First-principles data

We ran r2SCAN+rVV10 on the etch step (*Si)SiF3 → *SiF + SiF2(g) (SiF2 leaving; once the site has reacted with 2 F2) on Si(111), with one F on each top Si atom (1.15 nm² cell) (remark: this method missed its lab check on barriers; an adsorbed atom starts beneath the surface; the saddle may be that of another motion) and found that its activation barrier is 1.90 eV, its reverse barrier from the adsorbed products is 0.29 eV and its Ea,overall (largest rise from any state to a later one, incl. desorption) is 2.04 eV.
When gaseous RuF2(CO)2 (name: dicarbonyldifluororuthenium) is calculated with binary-encounter-Bethe (BEB) theory on Hartree-Fock orbitals with an ωB97M-V threshold (remark: not checked against measurements; Hartree-Fock's electronic state may differ from DFT's; a ground state's spin is unsure), the Maxwellian electron-impact ionization rate coefficient at Te = 2 eV is 9e-17 m³/s, the Maxwellian electron-impact ionization rate coefficient at Te = 3 eV is 8.9e-16 m³/s, the Maxwellian electron-impact ionization rate coefficient at Te = 5 eV is 7.4e-15 m³/s and the Maxwellian electron-impact ionization rate coefficient at Te = 10 eV is 5.1e-14 m³/s.
We ran r2SCAN+rVV10 on pseudomorphic Re on bare MgO(100) and found that its film strain from lattice misfit, bcc (100) at the same volume per atom as the unstrained state (positive for tension) is -3.7 %.
When interstitial O inside the layer in free-standing monolayer 2H-MoSe2 is calculated with dielectric-dependent range-separated hybrid r2SCAN (remark: the defect holds the carrier little better than the perfect sheet does; such values missed their lab check), the acceptor ionization energy (0/-1) is 2.33 eV, the (0/-1) level's depth below the conduction band minimum is 0.10 eV and the position of the 0/-1 defect transition level relative to E_vac is -3.65 eV.
We ran DD-PBE0 on Cl occupying the oxygen site in underdense a-InGaZnO4 (ρ = 4.75 g cm⁻³) (mean over sites) (remark: a learned potential made the glass; not checked against measurements; some of its traps are shallow in r2SCAN, and may ionise in a larger cell) and found that its (+1/-1) level's depth below the conduction band minimum is 0.51 eV.
We ran r2SCAN+rVV10 on wurtzite GaN with 4.17% Be and 4.17% Sn on the cation sublattice (stress-free, one quasi-random Ga44Be2Sn2N48 cell) and found that its mean atomic charge of Ga from Bader analysis is 1.66 e, its mean atomic charge of Be from Bader analysis is 1.73 e, its mean atomic charge of Sn from Bader analysis is 2.04 e and its mean atomic charge of N from Bader analysis is -1.68 e.
We ran ωB97M-V//ωB97X-D3(BJ) on the gas-phase reaction Ru(EtCp)(dmpd) + Si(OH)4 → Ru(OSi(OH)3)(dmpd) + EtCpH (second reactant: a molecular model of a silanol, in a model with no Si-H; surface modeled: silica; EtCpH: 1-ethylcyclopentadiene, dmpd: 2,4-dimethylpentadienyl) and found that its Eckart κ(T) for the highest transition state at T = 100 °C is 1, its Eckart κ(T) for the highest transition state at T = 200 °C is 1, its Eckart κ(T) for the highest transition state at T = 300 °C is 1 and its Eckart κ(T) for the highest transition state at T = 400 °C is 1.
We ran rev-vdW-DF2//r2SCAN+rVV10 on the etch step HF(g) → F (on 1 Hf) + H (on 1 O) (HF splitting its H-F bond, starting over Hf and O) on amorphous HfO2 with 6.7 OH per nm² (1.19 nm² cell) (remark: not checked against measurements; one patch of a glass that a learned potential made) and found that its reactant adsorption energy before reaction (negative means binding) is -0.82 eV and its energy of the product relative to the separated reactants is -0.89 eV.
When the reaction Ru(EtCp)2 → C14H17Ru* + H* (by C-H scission, on the surface's metal atoms; Ru(EtCp)2 = bis(ethylcyclopentadienyl)ruthenium) at a full inhibitor layer of 3-hexyne (bound by hexyne → C6H9* + ½ H2; 2.8 per nm²), less one molecule per cell, on TiN(100) (clean surface) (1.78 nm² cell) is calculated with rev-vdW-DF2//r2SCAN+rVV10 (remark: not checked against measurements; its electronic state is in doubt), the apparent activation energy relative to the separated reactants is 1.03 eV, the activation barrier from the adsorbed state is 1.93 eV and the transition-state destabilization by the inhibitor (positive if raised), inhibited minus uninhibited surface at their respective best sites is 0.55 eV.
We ran RPBE//rev-vdW-DF2 on the step Si3H8* + Br* → SiH3SiH2SiH2* + HBr* on TaSi2(10-12) with Si termination (remark: not checked against measurements) and found that its energy of reaction with all species adsorbed separately is 0.57 eV.
When the reaction SnCl* + 3 F* → Sn vacancy + SnF3Cl(g) at a top Sn atom (originally bonded to 6 F) on SnF4 (001) (1.65 nm² cell) is calculated with HSE06-D3(BJ)//r2SCAN+rVV10 (remark: not checked against measurements), the energy to desorb the etch product is 3.97 eV.
We ran r2SCAN+rVV10 on bis(ethylbenzene)molybdenum adsorbed on a full inhibitor layer of butanethiol (bound by BuSH → C4H9S* + ½ H2; 5.9 per nm²), less one molecule per cell, on clean molybdenum (110) surface (1.54 nm² cell) (remark: not checked against measurements; a structure isn't fully relaxed) and found that its molecular adsorption energy (negative if bound) is -0.65 eV.